Calculated properties

[r2SCAN] CoWY2Si2C (Cm, monoclinic): mean Bader basin volume (Y) = 14.8 Å³, mean Bader basin volume (W) = 18.4 Å³, mean Bader basin volume (Co) = 13.9 Å³, mean Bader basin volume (Si) = 20.1 Å³, mean Bader basin volume (C) = 13.6 Å³
[r2SCAN] ScFe3Co8Ga4 (R-3m): mean Bader basin volume (Sc) = 9.2 Å³, mean Bader basin volume (Fe) = 10.7 Å³, mean Bader basin volume (Co) = 12.4 Å³, mean Bader basin volume (Ga) = 12.1 Å³